DFT results

crystal & space group & case & method & remark & result \\
\hline
low-density a-InGaZnO$_{4}$ (ρ = 4.75 g/cm³) & - & O atom (bonded to 2 In and 1 Ga at 1.86 to 2.05 Å), defect-free quenched configuration #7 & HSE06 on r2SCAN geometries & such values missed their lab check; a learned potential made the glass & ¹⁷O quadrupole coupling constant (C_Q) 5.87 MHz \\
amorphous HfO$_{2}$ film surface with an areal OH density of 6.7/nm² & - & reaction HfCl4 → HfCl3* + Cl* at a full inhibitor layer of iodoethane (bound by EtI → C2H5* + I*; 1.7 per nm²), less one molecule per cell,, 1.19 nm² slab cell, gas phase at 10 Pa & transition-state theory on ωB97M-V//r2SCAN+rVV10 & not checked against measurements; one patch of a glass that a learned potential made; with estimated vibrations & log10 of the first-order rate constant for reaction of the adsorbed species, in s⁻¹, at 250 °C -1.9 \\
reaction Al(CH2CHCH2)(N(CH3)2)2* → Al(N(CH3)2)2* + CH2CHCH2* on Al/Co-terminated CoAl(110) & - & - & r2SCAN+rVV10//rev-vdW-DF2 & the same calculation in rev-vdW-DF2 missed its lab check; the program warned about an electronic state; the slab's lower magnetic state isn't used & activation barrier relative to the adsorbed reactant 0.20 eV \\
amorphous MoO$_{3}$ with 4.1 OH/nm² (model of the native oxide on Mo) & - & reaction [C4H9S]* + Hf(NMe2)4 → NMe2* + [C4H9S]Hf(NMe2)3 (Hf(NMe2)4 = tetrakis(dimethylamido)hafnium) at a full inhibitor layer of butanethiol (bound by BuSH + OH* → C4H9S* + H2O; 4.1 per nm²), less one molecule per cell,, A = 1.46 nm² per cell & r2SCAN+rVV10 & not checked against measurements; in the adsorbed product the ligand only bridges to the surface; one patch of a glass that a learned potential made & ΔE, separated reactants → adsorbed products -0.53 eV \\
β-Si$_{3}$N$_{4}$ (0001) with surface densities of 6.0 nm⁻² for OH and 6.0 nm⁻² for NH & - & surface N atom (bonded to 3 Si; 1.2 Å below the surface's top heavy atom; one of 3 alike) & r2SCAN on r2SCAN+rVV10 geometries & the surface is metastable, as it has a lower form & ground-state Bader charge of N -2.30 e; N Bader charge (core-hole state, incl. hole charge) -1.70 e \\
amorphous-phase Ga$_{2}$O$_{3}$ & - & Ga atom (bonded to 4 O at 1.85 to 1.90 Å) (the lower in coupling of 2 such), defect-free quenched configuration #2 & r2SCAN meta-GGA & such values missed their lab check; a learned potential made the glass & C_Q (e²qQ/h) of ⁷¹Ga 15.6 MHz; η (EFG) 0.38 \\
Si–N bond cleavage in Si(CH$_{2}$SiH$_{3}$)(OH)$_{2}$-NHSiH$_{3}$ (a cluster model of SiCN) by HF in aqueous solution & - & 3 extra explicit H2O, [etchant] = 1 M, associative pathway & ωB97M-V/SMD//B3LYP-D4 & this method missed its lab check & ΔG(separated reactants → reactant complex) at 25 °C 33.1 kJ/mol; relative Gibbs energy of TS1 (Si-F formation, 25 °C, separated reactants taken as zero) 52.0 kJ/mol; relative Gibbs energy of the intermediate adduct (25 °C, separated reactants taken as zero) -7.1 kJ/mol; ΔG of TS2 vs. separated reactants (Si–N cleavage, 25 °C) -5.8 kJ/mol; ΔG(separated reactants → product complex) at 25 °C -35.3 kJ/mol \\
h-BN & - & interstitial H (H$_{i}$), at the measured lattice, charge 0, spin 1/2, about C3v symmetry, nucleus: N with 3 B at 1.45 Å, 3.26 Å from the atom with the most spin, mean of 3 alike & DD-PBE0 on HSE06 geometries & this charge is never the stable one & isotropic hyperfine parameter A$_{iso}$ of ¹⁴N 0.46 MHz; b(¹⁴N) in A∥ = a + 2b 0.63 MHz; C$_{Q}$(¹⁴N) -0.08 MHz; atomic spin population (Voronoi partitioning) 0.012 electrons \\
TaC (tantalum carbide) & Fm-3m & B interstitial migration & RPBE on rescaled r2SCAN geometries & not checked against measurements & 3D migration energy barrier E$_{m}$ without zero-point correction 1.31 eV; migration energy E$_{m}$ for three-dimensional diffusion including r2SCAN ZPE 1.30 eV \\
germanium (100)-(2×1) surface, dimer dangling bonds each saturated by one H & - & reaction Ge-H* + SiCl4 → Ge-SiCl3* + HCl (ligand exchange on a hydrogen-ended surface), A = 1.28 nm² per surface cell & transition-state theory on ωB97M-V//r2SCAN+rVV10 & not checked against measurements & log10 of the surface reaction rate constant in s⁻¹, starting from the adsorbed state, at 300 °C -4.7; log10 of the surface reaction rate constant in s⁻¹, starting from the adsorbed state, at 400 °C -2.0 \\
reaction MoO2(acac)2* + O* → MoO2(acac)* + CH3C(O)2CHC(CH3)O* on Mo(110) & - & acac: acetylacetonate & RPBE//rev-vdW-DF2 & the saddle has no imaginary mode on a rigid slab & E$_{a}$ relative to separately adsorbed reactants 1.69 eV \\
HF$_{2}$⁻-mediated Si–Ge bond scission in the SiGe model cluster SiH$_{3}$-GeH$_{3}$ in water & - & 3 extra explicit H2O, [etchant] = 1 M, associative pathway & ωB97M-V/SMD//B3LYP-D4 & this method missed its lab check; no saddle was found, so a constrained structure stands in for it & second-step (Si–Ge bond scission) transition-state electronic energy relative to the reactants at infinite separation 22.6 kJ/mol \\